Computed values

Task: estimate the PBEsol result for Ti3Cu2Al4 (space group C2/m).
Answer: density of states N(E) averaged over approximately E_F ± 0.2 eV 0.625 states/eV per atom

Task: estimate the MS-B86bl result for TiNb2Cu (space group P4mm).
Answer: density of states N(E) averaged over approximately E_F ± 0.2 eV 0.933 states/eV per atom and mean carrier speed at the Fermi energy 3.461 10⁵ m/s

Q: What does rev-vdW-DF2 give for AuSi4Sb2 (space group C2/m)?
A: The density of states N(E) averaged over approximately E_F ± 0.2 eV is 0.330 states/eV per atom.

Q: What does AM05 give for W2Zr3C5 (space group R-3m)?
A: The density of states N(E) averaged over approximately E_F ± 0.2 eV is 0.270 states/eV per atom.

Q: What does r2SCAN give for VNiCoGa (space group F-43m)?
A: The density of states N(E) averaged over approximately E_F ± 0.2 eV is 0.953 states/eV per atom, the mean carrier speed at the Fermi energy is 1.603 10⁵ m/s, the spin polarization around the Fermi energy is 66.39 % and the largest local spin magnetic moment μ_spin is 1.366 Bohr magnetons.

Q: What does r²SCAN+rVV10 give for Ir4AgCu (space group Amm2)?
A: The density of states N(E) averaged over approximately E_F ± 0.2 eV is 1.121 states/eV per atom.

Q: What does HSE06 give for Hf5Mn4Co (space group P4/mmm) (remark: doubtful: it relaxed to a cell whose proportions differ from the given one's by over 8%)?
A: The density of states N(E) averaged over approximately E_F ± 0.2 eV is 0.426 states/eV per atom, the spin polarization around the Fermi energy is 4.46 % and the largest local spin magnetic moment μ_spin is 4.287 Bohr magnetons.

Task: estimate the HLE17 result for NpAu2Ge2 (space group I4/mmm) (remark: not the ground state; doubtful: the cells may be in different spin or electronic states, so their differences needn't come from the stated change).
Answer: density of states N(E) averaged over approximately E_F ± 0.2 eV 0.934 states/eV per atom, spin polarization around the Fermi energy 69.30 % and largest local spin magnetic moment μ_spin 4.460 Bohr magnetons

Q: What does PBEsol give for Al7Mn3 (space group P3m1)?
A: The density of states N(E) averaged over approximately E_F ± 0.2 eV is 0.690 states/eV per atom, the spin polarization around the Fermi energy is -5.40 % and the largest local spin magnetic moment μ_spin is 1.728 Bohr magnetons.

Task: estimate the r2SCAN result for NiCo6Ag (space group P4/mmm).
Answer: density of states N(E) averaged over approximately E_F ± 0.2 eV 0.703 states/eV per atom, spin polarization around the Fermi energy -65.66 %, largest local spin magnetic moment μ_spin 2.030 Bohr magnetons and orbital part of the moment on the most strongly magnetic element 0.085 Bohr magnetons

Task: estimate the optB88-vdW result for CaRh3Si2 (space group P6/mmm).
Answer: density of states N(E) averaged over approximately E_F ± 0.2 eV 0.288 states/eV per atom

Task: estimate the PBEsol result for BaPdPO6 (space group P312) (remark: doubtful: the average over energy may be far from the value at the Fermi level itself, and can even change the other way).
Answer: density of states N(E) averaged over approximately E_F ± 0.2 eV 0.565 states/eV per atom

Q: What does rVV10 give for sulfur (S) (space group I4/mmm)?
A: The density of states N(E) averaged over approximately E_F ± 0.2 eV is 0.357 states/eV per atom and the mean carrier speed at the Fermi energy is 8.111 10⁵ m/s.

Task: estimate the TM result for Mn3Cu2Cd3 (space group Immm).
Answer: density of states N(E) averaged over approximately E_F ± 0.2 eV 0.574 states/eV per atom, spin polarization around the Fermi energy -46.65 % and largest local spin magnetic moment μ_spin 3.793 Bohr magnetons

Task: estimate the r²SCAN+rVV10 result for CoGaAl2 (space group Cmcm).
Answer: density of states N(E) averaged over approximately E_F ± 0.2 eV 0.364 states/eV per atom

Q: What does r2SCAN give for ZrW2SeS5 (space group Cm)?
A: The density of states N(E) averaged over approximately E_F ± 0.2 eV is 0.581 states/eV per atom.

Task: estimate the r2SCAN result for ZrNbO4 (space group R-3m) (uniaxial strain ∥ [0001]: +2%).
Answer: density of states N(E) averaged over approximately E_F ± 0.2 eV 1.054 states/eV per atom, strain energy per atom 1.439 meV/atom and longitudinal stress in uniaxial tension (+) or compression (−) 2.593 GPa

Task: estimate the LDA (VWN) result for Cr2Fe (space group Cmcm).
Answer: density of states N(E) averaged over approximately E_F ± 0.2 eV 1.198 states/eV per atom, spin polarization around the Fermi energy 18.30 % and largest local spin magnetic moment μ_spin 1.494 Bohr magnetons

Q: What does PBEsol give for LaNi4Si (space group Cmmm) (constrained to the LaNi4Co lattice)?
A: The density of states N(E) averaged over approximately E_F ± 0.2 eV is 0.642 states/eV per atom.

Q: What does HISS+SOC give for Hf2ZrVMn2Si4 (space group Cm) (uniaxial strain ∥ [010]: +0.8%)?
A: The density of states N(E) averaged over approximately E_F ± 0.2 eV is 0.325 states/eV per atom.

Task: estimate the HSE06 result for Ca2PtNi3 (space group R-3m).
Answer: density of states N(E) averaged over approximately E_F ± 0.2 eV 0.466 states/eV per atom, G_VRH 47.26 GPa, polycrystalline Young's modulus (Hill) 123.4 GPa, elastic modulus C11 166.1 GPa, elastic modulus C12 68.54 GPa and elastic modulus C13 75.03 GPa

Task: estimate the LDA result for CoV (space group Pm-3m).
Answer: density of states N(E) averaged over approximately E_F ± 0.2 eV 1.371 states/eV per atom, mean carrier speed at the Fermi energy 2.303 10⁵ m/s, spin polarization around the Fermi energy 46.19 % and largest local spin magnetic moment μ_spin 1.201 Bohr magnetons

Task: estimate the r²SCAN+D3(BJ) result for Hf2SnS5Te (space group P3m1) ((0001)-plane biaxial strain: +1.5%) (remark: doubtful: the average over energy may be far from the value at the Fermi level itself, and can even change the other way).
Answer: density of states N(E) averaged over approximately E_F ± 0.2 eV 0.096 states/eV per atom

Q: What does rev-vdW-DF2 give for FeCoPCl (space group Pmm2)?
A: The density of states N(E) averaged over approximately E_F ± 0.2 eV is 0.666 states/eV per atom and the mean carrier speed at the Fermi energy is 2.269 10⁵ m/s.